Q: What does r²SCAN+D3(BJ)+SOC give for orthorhombic BeCdSSe [Pmc2_1]?
A: The calculated band gap Eg is 2.50 eV.

Q: What does r2SCAN give for orthorhombic Nb5Si [Cmmm]?
A: The N(E) within ~0.4 eV of EF is 0.808 states/eV per atom.